DFT results

When C10H18O6Zn (P21/c) is calculated with r2SCAN+rVV10, the splitting of the top two valence bands is 0.00 eV.
When C16H16ClNO4 (Cc) is calculated with r2SCAN+rVV10, the splitting of the top two valence bands is 0.00 eV.
When Fr2PdCl6 (Fm-3m) is calculated with r2SCAN+rVV10, the splitting of the top two valence bands is 0.00 eV.
When SnB2S4 (Cccm) is calculated with DFT-r2SCAN, the splitting of the top two valence bands is 0.70 eV.
When KCaInCl6 (P-31c) is calculated with r2SCAN+rVV10, the splitting of the top two valence bands is 0.00 eV.
We ran r2SCAN+rVV10 on BaTbAgS3 (C2/m) and found that its splitting of the top two valence bands is 0.47 eV.
When Cs3GaTe3 (C2/m) is calculated with r2SCAN+rVV10, the splitting of the top two valence bands is 0.04 eV.
We ran r2SCAN+rVV10 on K2RuONBr5 (Pnma) and found that its splitting of the top two valence bands is 0.00 eV.
We ran DFT-r2SCAN on LiTlZnS2 (I-4m2) and found that its splitting of the top two valence bands is 0.33 eV.
We ran r2SCAN+rVV10 on RbTl2BSe3 (P21/m) and found that its splitting of the top two valence bands is 0.35 eV.
When CsPrMo2O8 (Pccm) is calculated with DFT-r2SCAN, the splitting of the top two valence bands is 0.00 eV.
We ran DFT-r2SCAN on RbTlPbO3 (P2_1/m) and found that its splitting of the top two valence bands is 0.06 eV.
We ran DFT-r2SCAN on Ca2PaNpO8 (P2/m) and found that its splitting of the top two valence bands is 0.11 eV.
When CsCu2Sc3Te6 (C2/m) is calculated with r2SCAN+rVV10, the splitting of the top two valence bands is 0.41 eV.
We ran DFT-r2SCAN on Na3Ag3ZnF8 (R-3m) and found that its splitting of the top two valence bands is 0.00 eV.
We ran DFT-r2SCAN on PtTiO4 (I4_1md) and found that its splitting of the top two valence bands is 0.41 eV.
When KInTe2 (I4/mcm) is calculated with r2SCAN+rVV10, the splitting of the top two valence bands is 0.09 eV.
We ran r2SCAN+rVV10 on SrCaMgSbAs (Cmc2_1) and found that its splitting of the top two valence bands is 0.02 eV.
We ran DFT-r2SCAN on KClF (I4/mmm) and found that its splitting of the top two valence bands is 0.00 eV.
When C9H11ClN4 (P-1) is calculated with r2SCAN+rVV10, the splitting of the top two valence bands is 0.00 eV.
We ran r2SCAN+rVV10 on Zn3In2Te6 (R3) and found that its splitting of the top two valence bands is 0.00 eV.
We ran r2SCAN+rVV10 on Cs3BS3 (P21/c) and found that its splitting of the top two valence bands is 0.00 eV.
We ran r2SCAN+rVV10 on BaMgS2 (Pnma) and found that its splitting of the top two valence bands is 0.00 eV.
When Cs3AuF2 (Pmc2_1) is calculated with r2SCAN+rVV10, the splitting of the top two valence bands is 0.02 eV.